Computed values

Calculations on trigonal GaIn3SSe3 (space group P3m1) (-1% (0001) biaxial strain) with rVV10 yield an atomic volume of 28.3 Å3/atom.